## ReW₂Ti (Immm)
r²SCAN results
shear modulus: 132 GPa
elastic modulus: 342 GPa

## TlAsO₂ (Pca2₁)
r2SCAN+rVV10 results
shear modulus: 9 GPa
elastic modulus: 24 GPa